Q: What does r2SCAN give for the recoil ejection of OH from the surface of rearranged form of amorphous HfO2 with F, then modified (added HF: 0.8 per nm²) (surface-normal impulse toward the vacuum on all of OH, linked to the slab by 2 O–Hf bonds, its O located 2.52 Å below the uppermost atom, 1.19 nm² cell at 0 K) (remark: a learned potential made the glass)?
A: The mean length of its O–Hf bonds with the surface prior to the kick is 2.16 angstrom, the O-H bond distance internal to the group, pre-kick is 0.97 angstrom, the net charge of the group from Bader analysis before the impulse is -0.65 e, the atoms-in-molecules (AIM) charge on the kicked O before the impulse is -1.31 e and the average Bader charge on the bonded Hf neighbours prior to recoil is 2.70 e.